Computed values

Mg2FePN4 [Fmm2] by HSE => magnetization M 0.00 μB per atom
C₂₄H₅₆BiI₉N₄ [P1̄, #2], uniaxial strain ε = +1.5% along [010] by r2SCAN+SOC => harmonic mean of the directional hole effective masses 3.637 m₀
Ta₂NiO₆ [P4̄2₁m, #113] by r²SCAN (remark: doubtful) => harmonic mean of the directional hole effective masses 6.289 m₀
In3Ga2N5 [I-4m2] by r²SCAN => electron band mass 0.06 m₀